Calculated properties

ScAlB<sub>2</sub>N<sub>4</sub> [Pm, monoclinic], -3% uniaxial strain along [001], other dimensions held | DFT (PBEsol) | average nearest-neighbor distance ⟨d<sub>NN</sub>⟩ 1.628 Å | distance from boron to the closest atom in its first coordination shell 1.489 Å | first-shell B bond distance (max.) 1.716 Å
Sr2TiSnO6 [P4/m], on the lattice of Sr2HfSnO6 | DFT (PBEsol) | average nearest-neighbor distance ⟨d<sub>NN</sub>⟩ 2.148 Å | average distance from the Ti site to its 6 nearest neighbors 2.007 Å
InGaSSe [P-6m2, hexagonal], -3% uniaxial strain along [1-100], other dimensions held | PBE+D3(BJ) | average nearest-neighbor distance ⟨d<sub>NN</sub>⟩ 2.485 Å | distance from indium to the closest atom in its first coordination shell 2.598 Å | first-shell In bond distance (max.) 2.769 Å
B4N3As [Imm2], on the lattice of B4N3P | PBE+D3(BJ) | average nearest-neighbor distance ⟨d<sub>NN</sub>⟩ 1.507 Å | average distance from the As site to its 3 nearest neighbors 1.743 Å
alpha-BiI, +3.6% shear strain between [010] and [100] | r2SCAN+D3(BJ) | average nearest-neighbor distance ⟨d<sub>NN</sub>⟩ 3.073 Å | distance from bismuth to the closest atom in its first coordination shell 3.021 Å | first-shell Bi bond distance (max.) 3.136 Å
Na<sub>5</sub>InGe<sub>2</sub> [P2<sub>1</sub>/m, monoclinic], +1.6% uniaxial strain along [100], other dimensions held | DFT (PBEsol) | average nearest-neighbor distance ⟨d<sub>NN</sub>⟩ 2.872 Å | distance from indium to the closest atom in its first coordination shell 2.529 Å | first-shell In bond distance (max.) 2.547 Å
Ta<sub>3</sub>W<sub>4</sub>Ag [Pm, monoclinic], +1% uniaxial strain along [010], other dimensions held | DFT (PBE) | average nearest-neighbor distance ⟨d<sub>NN</sub>⟩ 2.745 Å | distance from tungsten to the closest atom in its first coordination shell 2.697 Å | first-shell W bond distance (max.) 3.344 Å
Fe<sub>3</sub>O<sub>5</sub> [Amm2, orthorhombic], +1.5% shear strain between [010] and [100] | DFT (PBE) | average nearest-neighbor distance ⟨d<sub>NN</sub>⟩ 1.882 Å | distance from oxygen to the closest atom in its first coordination shell 1.822 Å | first-shell O bond distance (max.) 2.115 Å
Ru<sub>2</sub>NiCu [Cm, monoclinic], on the lattice of Co2NiCu | DFT (LDA) | average nearest-neighbor distance ⟨d<sub>NN</sub>⟩ 2.373 Å | average distance from the Ru site to its 12 nearest neighbors 2.446 Å
InGaP2 [P3m1], +3.6% shear strain between [1-100] and [11-20] | DFT (PBEsol) | average nearest-neighbor distance ⟨d<sub>NN</sub>⟩ 2.400 Å | distance from indium to the closest atom in its first coordination shell 2.489 Å | first-shell In bond distance (max.) 2.544 Å
Y2ScAlO6 [R-3], on the lattice of La2ScAlO6 | DFT (PBEsol) | average nearest-neighbor distance ⟨d<sub>NN</sub>⟩ 2.023 Å | average distance from the Y site to its 3 nearest neighbors 2.246 Å
MgZn2HgSe4 [Pmm2], +1% biaxial strain in the (001) plane, other dimensions held | DFT (PBE) | average nearest-neighbor distance ⟨d<sub>NN</sub>⟩ 2.552 Å | distance from magnesium to the closest atom in its first coordination shell 2.604 Å | first-shell Mg bond distance (max.) 2.604 Å
CdAs<sub>2</sub>SnS<sub>6</sub>, sheet, on the lattice of CdP2SnS6 | DFT (PBEsol) | average nearest-neighbor distance ⟨d<sub>NN</sub>⟩ 2.298 Å | thickness excluding van der Waals radii 3.539 Å | average distance from the As site to its 4 nearest neighbors 2.249 Å
SrPbTi<sub>2</sub>O<sub>6</sub> [P4/mmm, tetragonal], on the lattice of SrPbHf2O6 | DFT (r2SCAN) | average nearest-neighbor distance ⟨d<sub>NN</sub>⟩ 2.227 Å | average distance from the Ti site to its 6 nearest neighbors 2.062 Å
AlPS<sub>2</sub>Te<sub>2</sub> [C2, monoclinic], +3% biaxial strain in the (001) plane, other dimensions held | PBE+D3(BJ) | average nearest-neighbor distance ⟨d<sub>NN</sub>⟩ 2.251 Å | distance from tellurium to the closest atom in its first coordination shell 2.473 Å | first-shell Te bond distance (max.) 2.619 Å
MgZn<sub>2</sub>S<sub>2</sub>Se [Imm2, orthorhombic], on the lattice of CdZn2S2Se | DFT (PBEsol) | average nearest-neighbor distance ⟨d<sub>NN</sub>⟩ 2.396 Å | average distance from the Mg site to its 4 nearest neighbors 2.511 Å